First-principles data

vacant O site near the interface of SiO₂ on the (001) surface of Si₀.₅Ge₀.₅ strained to Si, 2.0 Å into the amorphous SiO2 from interface 1, total charge 0, reaction: Si-Si + H2 → Si-H + H-Si by r²SCAN (remark: one path at one site in one model; may include a change elsewhere in the stack; only H's modes are counted; not checked against measurements) → zero-point energy contribution to the forward reaction barrier for hydrogen (¹H) -0.021 eV, ΔZPE of the forward barrier for D -0.015 eV, zero-point contribution to the barrier of the back reaction with hydrogen -0.104 eV, zero-point energy correction to the reverse barrier for deuterium -0.074 eV, change in reaction energy due to zero-point energy, for hydrogen 0.084 eV, zero-point energy correction to the reaction energy, with deuterium 0.059 eV
Ga-Zn-O in the amorphous phase (Ga:Zn at. ratio 1:5), Zn atom (bonded to 5 O at 2.01 to 2.11 Å), defect-free quenched configuration #3 by LAK on r2SCAN geometries (remark: such values missed their lab check; a learned potential made the glass) → nuclear quadrupole coupling constant C_Q of ⁶⁷Zn 14.1 MHz
gas-phase dissociation MnCp(CO)2(N2) → MnCp(CO)2 + N2 by PBE0-D3(BJ)//ωB97X-D3(BJ) (remark: not checked against measurements; the double hybrid and the other functionals disagree; a ground state's spin is unsure) → dissociation energy at 0 K 0.89 eV
aqueous-phase scission of the zinc–selenium bond in Zn(OH)(H₂O)₂-SeH (a molecular model for ZnSe) by H₃PO₄, 3 additional explicit H₂O, etchant at 1 mol L⁻¹, path starting with binding of the new group at the metal center by r2SCAN-D4/SMD//B3LYP-D4 (remark: this method missed its lab check; the metal has fewer neighbors than in many solids, so may react far more easily than its film; the metal may hold too few waters; ωB97M-V's barriers on metals are below measured ones) → overall free-energy barrier ΔG‡ (25 °C, largest climb from the reactants or any earlier minimum) 48.9 kJ mol⁻¹, log₁₀(k_TST/s⁻¹) per bond (25 °C, [etchant] = 1 M) 4.2
W (tungsten) in Pm-3n, interstitial B, B at the most stable site, with 7 W neighbors, α-rhombohedral boron reference by r2SCAN+rVV10 on rescaled r2SCAN geometries (remark: the same calculation in r2SCAN missed its lab check on heats of solution) → solution energy E_sol excluding zero-point energy 1.91 eV
NH₂_ad + O_ad → NH_ad + OH_ad on HfSi(210) (Si-terminated, b < c < a) by harmonic transition-state theory on r2SCAN+rVV10//rev-vdW-DF2 (remark: the same calculation in rev-vdW-DF2 missed its lab check on barriers) → log10 of the forward rate coefficient in s⁻¹ per surface site at 200 °C, for unit coverages of the reactants -0.1, log10 of the forward rate coefficient in s⁻¹ per surface site at 300 °C, for unit coverages of the reactants 2.2, log10 of the forward rate coefficient in s⁻¹ per surface site at 400 °C, for unit coverages of the reactants 3.7, log10 of the reverse rate constant in s⁻¹ at 300 °C, per site at unit coverages 2.6
OH-terminated amorphous HfO₂ (6.7 OH nm⁻²), I atom (bonded to Hf of the surface; accepting an H bond from O) of reacted SiI4 (split into I3Si (on O) and I (on Hf)), adsorbed at a surface density of 0.84 × 10¹⁴ per cm² by PBEsol ΔSCF on r2SCAN+rVV10 geometries (remark: not checked against measurements; one small patch, and a learned potential made the glass; other products may be lower) → I 3d5/2 binding energy minus that of I bonded to Si in gaseous SiI₄ -3.58 eV
MgAl2O4 spinel in Fd-3m, interstitial Fe by HSE (remark: a lower state may be missing; less sure for a partly filled d or f shell; the host's gap may be too narrow; this method missed its lab check) → (2+/3+) triple donor level above the valence band 1.86 eV, (2+/3+) triple donor level below the conduction band 5.32 eV, (1+/2+) double donor level above the valence band 4.82 eV, (1+/2+) double donor level below the conduction band 2.36 eV, (0/1+) donor level above the valence band 6.58 eV, (0/1+) donor level below the conduction band 0.60 eV
an extra Ni atom in amorphous La2Si2O7, Fermi level at mid-gap by DD-PBE0 on r2SCAN geometries (remark: not checked against measurements; a learned potential made the glass) → lowest-energy charge state 2 e
h-boron nitride, complex of N on the B site and a B vacancy defect, at the measured lattice, charge 0, spin 1/2, about Cs symmetry, nucleus: B with 3 N at 1.38 to 1.55 Å, 3.7 Å from the atom with the most spin by DD-PBE0 on HSE06 geometries → isotropic ¹¹B hyperfine coupling constant 5.74 MHz, ¹¹B anisotropic hyperfine constant b (A∥ = a + 2b) 5.39 MHz, ¹¹B nuclear quadrupole coupling eQV_zz/h 2.93 MHz, Voronoi spin population of the atom 0.010 electrons
amorphous In-Ga-Zn-O (In:Ga:Zn = 1:4:1), O atom (bonded to 2 Ga and 1 Zn; 2.76 Å from the defect) at an O vacancy with one H 3.1 Å away (charge -1; as H on metal; the missing O was bonded to 3 Ga; the metals nearest to the vacant site are Ga at 1.6 Å, Ga at 2.3 Å, Ga at 2.6 Å, Ga at 3.0 Å and Zn at 3.2 Å) by r²SCAN (remark: such values missed their lab check; a learned potential made the glass; it may ionize in a larger cell; metals trap two of the electrons, and in HSE06 such forms are almost never as stable as charge +1; includes a lasting rearrangement of the glass) → ¹⁷O QCC (C_Q) -5.74 MHz, electric-field-gradient (EFG) asymmetry η 0.85
Ge(100)-(2×1):H,OH (one of each per dimer, OH at the same end of every dimer in a row), band of the torsion of OH bonded to Ge (one mode per cell) at the reacting site after the step O-H* + HfCl4 → O-HfCl3* + HCl, cell area 1.3 nm² by r2SCAN+rVV10 (remark: the product may have lower forms) → contribution of the assigned motion to the band 65 %
amorphous In-Ga-Zn-O (In:Ga:Zn = 4:1:1), In atom (bonded to 5 O; 3.64 Å from the defect) at an O vacancy (charge 0; the missing O was bonded to 4 In; nearest metals In at 1.8 Å, In at 2.0 Å, In at 2.4 Å, In at 2.7 Å and In at 3.6 Å) by r²SCAN (remark: not checked against measurements; a learned potential made the glass; it may ionize in a larger cell; with the core hole its sign may differ) → initial-state In 1s binding energy relative to the average for indium in the defect-free film 0.55 eV, In 1s BE shift (initial state only, same atom, defective minus pristine) 0.02 eV
Ga-Zn-O in the amorphous phase (Ga:Zn at. ratio 1:2), Zn atom (with a share of the trapped electrons; neighbours O at 1.98, 2.10 and 2.16 Å; nearest metal Zn at 2.37 Å; 3.68 Å from the defect) at interstitial H (charge -1; as a hydroxyl; nearest metals Ga at 2.3 Å, Zn at 2.4 Å, Ga at 2.6 Å, Ga at 2.7 Å and Zn at 2.8 Å) by r²SCAN (remark: a learned potential made the glass; it may ionize in a larger cell; metals trap two of the electrons, and in HSE06 such forms are almost never as stable as charge +1) → s-electron gain inside the atomic sphere vs. the same atom with no defect 0.10
fully strained Si₀.₅Ge₀.₅ epilayer on (001)-oriented silicon, Ge atom (bonded to 2 Si at 2.41 to 2.53 Å and 1 Ge at 2.45 Å; 2.1 Å from the defect's centre; 6.3 Å into the Si0.5Ge0.5 from the interface) at a Ge vacancy (charge 0; 7.8 Å into the Si0.5Ge0.5 from the interface) in a stack by HSE (remark: one small model of the interface) → IAO partial charge on Ge in the ground state -0.06 e
reaction Ti(N(CH3)2)2Cl2* → Ti(N(CH3)2)2Cl* + Cl* on Al-terminated γ-TiAl(110) precovered with 6.6 H per nm², surface cell area 1.37 nm² by r2SCAN+rVV10//rev-vdW-DF2 (remark: the same calculation in rev-vdW-DF2 missed its lab check on clean surfaces' barriers; the energy of spin polarization is rev-vdW-DF2's; the layer rearranges into a lower form than its reference; counts from the reactant's rearranged layer; the slab's lower magnetic state isn't used) → energy barrier for the surface reaction from the adsorbed initial state 0.66 eV
aqueous-phase scission of the aluminum–nitrogen bond in Al(NH₂)₂(NH₃)-NHAl(NH₂)₂(NH₃) (a molecular model for AlN) by H₃PO₄, 3 additional explicit H₂O, etchant at 1 mol L⁻¹, path starting with binding of the new group at the metal center by PBE0-D3(BJ)/SMD//B3LYP-D4 (remark: this method missed its lab check; the metal has fewer neighbors than in many solids, so may react far more easily than its film; the metal may hold too few waters; ωB97M-V's barriers on metals are below measured ones; forms with a further bridge, which can be much lower, were left out) → overall free-energy barrier ΔG‡ (25 °C, largest climb from the reactants or any earlier minimum) 50.7 kJ mol⁻¹, log₁₀(k_TST/s⁻¹) per bond (25 °C, [etchant] = 1 M) 3.9
lone Mg ad-atom on Nb(110) by transition-state theory on RPBE with r2SCAN+rVV10's prefactor (remark: the same calculation in r2SCAN+rVV10 missed its lab check on barriers; only a scale, as the barrier is under 3 kT) → hop frequency per pathway in the easiest direction at 100 °C 1.3e+11 s⁻¹, hop frequency per pathway in the easiest direction at 250 °C 2.6e+11 s⁻¹, hop frequency per pathway in the easiest direction at 400 °C 3.9e+11 s⁻¹
gaseous MoCpCl(CO)2, name: dicarbonylchloro(cyclopentadienyl)molybdenum by G0W0@ωB97X-D3(BJ)//ωB97X-D3(BJ) (remark: not checked against measurements; a ground state's spin is unsure) → vertical ionization energy from occupied level 13 (counted from the HOMO, degenerate levels as one) 15.4 eV, vertical ionization energy from occupied level 14 (counted from the HOMO, degenerate levels as one) 16.0 eV, vertical ionization energy from occupied level 15 (counted from the HOMO, degenerate levels as one) 18.2 eV, vertical ionization energy from occupied level 16 (counted from the HOMO, degenerate levels as one) 18.5 eV, vertical ionization energy from occupied level 17 (counted from the HOMO, degenerate levels as one) 18.8 eV, vertical ionization energy from occupied level 18 (counted from the HOMO, degenerate levels as one) 19.0 eV
TiAl₃ (titanium trialuminide) in I4/mmm, K diffusion via vacancies, substituting for Al, as a complex with a vacant Al site by r²SCAN (remark: this method missed its lab check) → activation energy for diffusion with a frozen-in vacancy concentration 0.90 eV
pristine Rh(111), ordered monolayer of the carboxylic acid C13H10O2 (R-COOH → RCOO* + ½ H2, R = biphenyl-4-yl), Γ = 4.6 molecules nm⁻², 2/cell by r2SCAN+rVV10 on rev-vdW-DF2 geometries (remark: this kind of calculation missed its lab check; such changes were mostly too negative) → coating-induced work function change -1.90 eV
the gas-phase reaction Ni(PF3)3 → Ni(PF3)2 + PF3 by a collision-limit estimate on ωB97M(2)//PBE0-D3(BJ) (remark: not checked against measurements) → upper-bound log10 k(p→∞) at 200 °C, with k in s⁻¹ 0.2, upper-bound log10 k(p→∞) at 300 °C, with k in s⁻¹ 3.5, upper-bound log10 k(p→∞) at 400 °C, with k in s⁻¹ 5.7
bare m-ZrO₂(-111) surface, N atom (in C4H10N; bonded to 2 C, and to Zr of the surface) of reacted Ta(NtBu)(NEt2)3 (split into C12H29N3Ta (on O and Zr) and C4H10N (on Zr)), adsorbed at a surface density of 0.56 × 10¹⁴ per cm² by HSE06 ΔSCF on r2SCAN+rVV10 geometries (remark: its lab check passed, but had no case like this; other products may be lower) → EB(N 1s) (adsorbate-free surface E_vac = 0, calibrated to one experimental line) 402.13 eV
α-aluminum oxide in R-3c, complex of Ca incorporated on the Al sublattice and an O vacancy defect, charge +2, spin 1/2, about C1 symmetry, nucleus: Al with 6 O at 1.85 to 1.95 Å, 1.94 Å from the atom with the most spin by r2SCAN on HSE06 geometries (remark: the isotropic part lacks core polarization) → isotropic component of the aluminum-27 hyperfine interaction -15.5 MHz, ²⁷Al anisotropic hyperfine constant b (A∥ = a + 2b) 0.79 MHz